Calculated properties

Calculations on K3InF6 (I4/m) with PET-MAD-S 1.6+D3(BJ) (machine-learned potential) yield a softest optical mode frequency at q = 0 (negative if unstable) of -71.82 cm-1. Calculations on CrInF6 (R-3) with PBEsol yield a softest optical mode frequency at q = 0 (negative if unstable) of 127.6 cm-1. Calculations on Na2Zn2BiAs (P-4m2) with PBEsol yield a softest optical mode frequency at q = 0 (negative if unstable) of 49.86 cm-1. Calculations on Y3PdNiCuIn3 (P-6) with SevenNet-0 (machine-learned potential) yield a softest optical mode frequency at q = 0 (negative if unstable) of 56.55 cm-1. Calculations on Au2CuAs (P4/mmm) with PBEsol yield a softest optical mode frequency at q = 0 (negative if unstable) of -47.16 cm-1. With PBEsol, we obtain for Li3VSSe3 (R3m) a softest optical mode frequency at q = 0 (negative if unstable) of 44.62 cm-1, an average high-frequency dielectric constant of 3.629 and an isotropically averaged refractive index n(λ → ∞) of 1.905. With Stillinger-Weber (force field), we obtain for ordered Hg0.25Zn0.75Se0.75Te0.25 (Imm2) a softest optical mode frequency at q = 0 (negative if unstable) of 54.93 cm-1. Calculations on MgCdIn4Se8 (R3m) with PET-OMat-S (machine-learned potential) yield a softest optical mode frequency at q = 0 (negative if unstable) of 26.57 cm-1. Calculations on LaLuSi2 (Amm2) with PET-OMat-S (machine-learned potential) yield a softest optical mode frequency at q = 0 (negative if unstable) of 105.8 cm-1. With MACE-MPA-0 (machine-learned potential), we obtain for Ag2Sn3GeAs6 (P1) a softest optical mode frequency at q = 0 (negative if unstable) of 31.06 cm-1. With PET-OMat-S (machine-learned potential), we obtain for Fe2Ru2Pt4Ni5 (Cm) a softest optical mode frequency at q = 0 (negative if unstable) of 84.28 cm-1. Calculations on KVSe2O8 (C2/m) with SevenNet-l3i5 (machine-learned potential) yield a softest optical mode frequency at q = 0 (negative if unstable) of 53.14 cm-1.